| crystal | symmetry | theory | remark | ω<sub>max</sub>(Γ) [1/cm] |
|---|---|---|---|---|
| orthorhombic CsZn₂GaSe₄ | #23 | DFT (r2SCAN) | without LO-TO splitting | 342 |